DFT results

With HSE06 ΔSCF on r2SCAN+rVV10 geometries, we obtain for an F atom (in HF, which has no bond to the surface; bonded to H; accepting 2 H bonds from O, donating an H bond to O) of reacted F2 (split into F (on O) and HF (with H from the slab, with no bond to the surface)) on hydroxylated α-Al2O3(0001), with 15.3 bridging OH per nm² (coverage 0.73 per nm²) (remark: not checked against measurements; other products may be lower) a F 1s core-level shift (CLS) from F bonded to F in the free F2 molecule of -7.08 eV.